First-principles data

With LDA (VWN), we obtain for PbGe [P63mc] a density of states within about 0.2 eV of the Fermi energy of 0.189 states/eV per atom and a mean Fermi velocity ⟨v_F⟩ of 4.910 10⁵ m/s.

Calculations on CuGaSSe [P3m1, no. 156] with PBE+D4 yield a density of states within about 0.2 eV of the Fermi energy of 0.507 states/eV per atom.

With r²SCAN, we obtain for HgSiBi₂ [P3m1, no. 156] (at 4.5 GPa) a density of states within about 0.2 eV of the Fermi energy of 0.465 states/eV per atom and a mean Fermi velocity ⟨v_F⟩ of 5.085 10⁵ m/s.

Calculations on WNi [P4/mmm, no. 123] (biaxially strained by -3.6% in the (001) plane, cell otherwise fixed) with r²SCAN yield a density of states within about 0.2 eV of the Fermi energy of 0.929 states/eV per atom and a mean Fermi velocity ⟨v_F⟩ of 4.232 10⁵ m/s.

Calculations on CoAgSnSb [Pmn2₁, no. 31] with AM05 yield a density of states within about 0.2 eV of the Fermi energy of 0.663 states/eV per atom, a spin polarization near E_F of -17.35 % and a largest local magnetic moment (spin contribution) of 0.307 μB.

Calculations on MoH [P4₂/mmc, no. 131] (constrained to the TiH lattice) with PBE yield a density of states within about 0.2 eV of the Fermi energy of 0.665 states/eV per atom and a mean Fermi velocity ⟨v_F⟩ of 4.334 10⁵ m/s.

Calculations on rock-salt SnSb [Fm3̄m, no. 225] (biaxially strained by +3% in the (001) plane, cell otherwise fixed) with r²SCAN yield a density of states within about 0.2 eV of the Fermi energy of 0.451 states/eV per atom, a mean Fermi velocity ⟨v_F⟩ of 13.05 10⁵ m/s, an elastic strain energy of 22.91 meV atom⁻¹ and an average in-plane stress (σ_xx + σ_yy)/2 (tensile > 0) of 3.860 GPa.

Calculations on ordered Ga₂S₁.₅Se₁.₅ [P2/m, no. 10] with r2SCAN+rVV10 (remark: doubtful) yield a density of states within about 0.2 eV of the Fermi energy of 0.111 states/eV per atom.